With r2SCAN+rVV10, we obtain for a surface Zn atom (bonded to 3 O, and to N of the adsorbate; 1.6 Å below the adsorbate-free surface's top heavy atom) beside reacted ZrCp(NMe2)3 (split into C9H17N2Zr (on O and Zn) and C2H6N (on Ga)) on bare non-crystalline InGaZnO₄ (adsorption density 0.86 nm⁻²) (remark: one small patch, and a learned potential made the glass; other products may be lower) a shortest bond length Zn-O of 1.93 Å, a longest bond length Zn-O of 2.01 Å and a bond length Zn-N (to the adsorbate) of 2.07 Å.